Calculated properties

## dangling bond on a silicon atom with two Si and one O nearest neighbors, in the vicinity of the SiO2/Si(001) interface, 1.2 Å into the Si from interface 1, total charge 0, reaction: Si-F + H2O → Si-OH + HF
DFT-r2SCAN results
remark: one path at one site in one model; not checked against measurements
IS energy vs. isolated neutral passivated site + H2O(g): -0.47 eV
energy at the top of the reaction barrier, taking the isolated uncharged passivated site plus H2O in vacuum as zero: 1.08 eV
final-state energy relative to the isolated neutral passivated site and gas-phase H2O: -0.02 eV

## near-interface Ga dangling bond with three N back-bonds at Al2O3/Al0.25Ga0.75N(0001), 0.9 Å into the Al0.25Ga0.75N from interface 1, the Ga face, (0001), of Al0.25Ga0.75N against Al2O3, total charge 0, reaction: among the atoms of Ga-F + H2O, a step that breaks Ga-F, O-Al, Al-F and O-H and forms O-H, Al-O and Al-F
DFT-r2SCAN results
remark: one path at one site in one model; the reactants have a lower arrangement; not checked against measurements
IS energy vs. isolated neutral passivated site + H2O(g): 0.40 eV

## unsaturated Ga bond with As_2O back-bonds near the interface of Al2O3 on cation-terminated In0.5Ga0.5As(001), 0.5 Å into the In0.5Ga0.5As from interface 2, the lower cation-terminated (001) face of In0.5Ga0.5As against Al2O3, total charge 0, reaction: Ga-Cl + H2O → Ga-OH + HCl
DFT-r2SCAN results
remark: one path at one site in one model; not checked against measurements
IS energy vs. isolated neutral passivated site + H2O(g): 0.34 eV
energy at the top of the reaction barrier, taking the isolated uncharged passivated site plus H2O in vacuum as zero: 1.99 eV
final-state energy relative to the isolated neutral passivated site and gas-phase H2O: 1.95 eV

## Si DB backed by three Si atoms near the Si(001)/HfO2 interface, 0.6 Å into the Si from interface 1, the upper (001) face of Si against HfO2, total charge 0, reaction: Si-H + H2O → Si-OH + H2
DFT-HSE06 results
remark: one path at one site in one model; an end point may not be fully relaxed; not checked against measurements
IS energy vs. isolated neutral passivated site + H2O(g): 0.07 eV
energy at the top of the reaction barrier, taking the isolated uncharged passivated site plus H2O in vacuum as zero: 1.98 eV
final-state energy relative to the isolated neutral passivated site and gas-phase H2O: 0.30 eV

## Si DB backed by three Si atoms near the Si(001)/HfSiO4 interface, 0.5 Å into the Si from interface 2, the lower (001) face of Si against HfSiO4, total charge 0, reaction: Si-F + H2O → Si-OH + HF
r²SCAN+rVV10 results
remark: one path at one site in one model; an end point may not be fully relaxed; not checked against measurements
IS energy vs. isolated neutral passivated site + H2O(g): -0.36 eV
energy at the top of the reaction barrier, taking the isolated uncharged passivated site plus H2O in vacuum as zero: 0.22 eV
final-state energy relative to the isolated neutral passivated site and gas-phase H2O: -0.38 eV